{"compound": "Ag25Bi3O18", "space_group": "P-3, No. 147", "method": "r2SCAN", "gap slope with pressure [meV/GPa]": -4.7, "calculated gap slope with log volume [eV]": 0.40, "calculated least direct gap slope with log volume [eV]": 0.00, "hydrostatic bulk modulus [GPa]": 84.0}
{"compound": "Cl2FLa", "space_group": "C2/c, No. 15", "method": "r2SCAN", "mean electron mass [electron masses]": 27.00}
{"compound": "GaNb5Si2", "space_group": "I4/mcm, No. 140", "method": "r2SCAN", "absorption of a small sphere in water (400 to 700 nm) [μm²/μm³]": 12, "absorption of a small sphere in water (700 to 1350 nm) [μm²/μm³]": 4.7}
{"compound": "Co3Ni", "space_group": "Cmmm, No. 65", "method": "r2SCAN", "energy of formation [eV per atom]": 0.01}
{"compound": "monoclinic BaIrO3", "space_group": "C2/m", "method": "r2SCAN", "interband ε2 (0.5 eV)": 12, "interband ε2 (0.75 eV)": 16, "interband ε2 (1 eV)": 11, "interband ε2 (1.25 eV)": 7.8, "interband ε2 (1.5 eV)": 3.4, "interband ε2 (2 eV)": 0.96}
{"compound": "LaO2PaPb", "space_group": "I4mm, No. 107", "method": "r2SCAN", "nearest neighbours (Pa–O) [Å]": 2.26, "nearest neighbours (La–O) [Å]": 2.47, "nearest neighbours (Pb–Pa) [Å]": 3.50}
{"compound": "AuBrCsI2", "space_group": "I4/mmm, No. 139", "method": "r²SCAN+rVV10", "mean electron mass [electron masses]": 0.19}
{"compound": "Ni7P2Ta", "space_group": "I4/mmm, No. 139", "method": "r2SCAN", "permittivity at 633 nm (ε1)": -4.6, "permittivity at 633 nm (ε2)": 24}